When CuPd<sub>4</sub>O<sub>5</sub> in P4<sub>2</sub>/m (gap: HSE06, wavelength: 365, period: 100, width: 30, height: 150) is calculated with Meep, on r2SCAN+U, the wire-grid extinction ratio at 365 nm is 18.7 dB and the wire-grid transmittance at 365 nm is 66 %.

We ran Meep, on r2SCAN+rVV10 on Ta<sub>2</sub>W<sub>3</sub>Ge<sub>2</sub>Si<sub>8</sub> in I4/mmm and found that its wire-grid extinction ratio at 365 nm is 65.4 dB.

When Bi<sub>2</sub>HgSe<sub>2</sub>S<sub>2</sub> in R-3m is calculated with Meep, on r2SCAN+D4 with the gap of HSE06, the wire-grid extinction ratio at 365 nm is 48.3 dB and the wire-grid transmittance at 365 nm is 58 %.

When Ta8WRe3Au12 in P4mm is calculated with Meep, on r2SCAN, the wire-grid extinction ratio at 365 nm is 29.6 dB and the wire-grid transmittance at 365 nm is 65 %.

When CaNi<sub>3</sub>CoO<sub>8</sub> in R-3m is calculated with Meep, on r2SCAN+U, the wire-grid extinction ratio at 365 nm is 18.5 dB and the wire-grid transmittance at 365 nm is 68 %.

We ran Meep, on r2SCAN on Cr<sub>2</sub>Mn<sub>6</sub>Cu<sub>3</sub>Al<sub>8</sub>Si<sub>10</sub> in I4/mmm and found that its wire-grid extinction ratio at 365 nm is 57.6 dB and its wire-grid transmittance at 365 nm is 59 %.

When ZnMn<sub>3</sub>O<sub>7</sub> in R-3 (gap: G0W0, wavelength: 365, period: 100, width: 30, height: 150) is calculated with Meep, on r2SCAN with the gap of VASP's G0W0@r2SCAN, the wire-grid extinction ratio at 365 nm is 2.2 dB and the wire-grid transmittance at 365 nm is 93 %.

When CaNi2PdO6 in Cmmm is calculated with Meep, on r2SCAN+U, the wire-grid extinction ratio at 365 nm is 18.5 dB and the wire-grid transmittance at 365 nm is 66 %.